[r2SCAN+rVV10] H-terminated Ge(100)-(2×1) (one H per dimer atom), etch step (*Ge)2(*GeH)Ge(OCH3) + H2O(g) → (*Ge)2Ge(OCH3)(OH) + *GeH2 (H2O breaking the Ge-Ge dimer bond), in-plane cell area of 1.28 nm²: bond length d_Ge–O in the product for the bond formed in the reaction = 1.80 Å, bond length d_Ge–H in the product for the bond formed in the reaction = 1.52 Å